compound, space group, case, measured, functional, remark, result
SnMgSeTe, P3m1, -, -, r²SCAN, -, volume 34 Å³ per atom
In3NAs2, Imm2, +1% biaxial strain in the (001) plane, -, WC, -, "energy relative to the unstrained cell 1.153 meV/atom; mean in-plane stress, positive in tension 0.780 GPa"
cobalt blue (Al2CoO4), -, in the unit cell of CoFe2O4, -, GGA-PBEsol, doubtful, mean distance to the nearest neighbour 1.897 Å; mean distance from the Al site to its 6 nearest neighbours 1.894 Å
Ag5Ir5YNa, "Cmm2, No. 35", at 9 GPa, -, GGA-PBE, -, density of states within about 0.4 eV of the Fermi level 0.613 states/eV per atom
AgPt3Au2, C2, "+1.6% biaxial strain in the (001) plane, other dimensions held", -, EAM (force field), -, "energy relative to the unstrained cell 10.95 meV/atom; mean in-plane stress, positive in tension 6.552 GPa"
PdNi3Ge4, "Pm, No. 6", -, -, SevenNet-0 (machine-learned potential), -, bulk modulus 133 GPa
wurtzite HgTe, -, in the unit cell of CdTe, "unstrained HgTe (zincblende, F-43m): bulk modulus = 43 GPa", PET-MAD-S 1.6+D3(BJ) (machine-learned potential), -, bulk modulus 45 GPa
AlFeN2O8, "C2, No. 5", -, -, SCAN, -, hole mass (harmonic mean over directions) 2.673 m_e; largest spin moment on one atom 4.051 μB